DFT results

Task: estimate the r2SCAN+rVV10 result for O3 on an amorphous SiO2 surface with an Si-CH3 density of 4.1 nm⁻² (coverage 0.69 per nm², intact) (remark: one small patch, and a learned potential made the glass; at best metastable, as a reacted form is lower in r2SCAN+rVV10).
Answer: smallest interatomic distance between non-bonded adsorbate O and surface O atoms 2.83 Å and largest change in d(O–O) from the free to the adsorbed molecule 0.005 Å